DFT results

| crystal | symmetry | case | method | minimum F-Au distance [Å] | shortest distance from F to any Au site of the undistorted host lattice [Å] | F hop length [Å] |
|---|---|---|---|---|---|---|
| Au | Fm-3m | F interstitial migration, rate-limiting transition state for 3D diffusion, F adjacent to 7 Au | r2SCAN | 2.26 | 1.75 | 1.78 |